| Formula | Symmetry | Case | Theory | Result |
|---|---|---|---|---|
| FePt₃Ni₂ | No. 10 | -0.8% biaxial strain in the (001) plane | GGA-PBEsol | lattice constant a 7.670 Å; lattice constant b 2.657 Å; lattice constant c 8.093 Å; density 16.27 g/cm³; mean distance to the nearest neighbour 2.598 Å; shortest distance from Pt to its first shell of neighbours 2.583 Å |
| Li2NdMn3 | P6/mmm | - | GGA-PBE | lattice constant a 8.983 Å; lattice constant c 4.562 Å |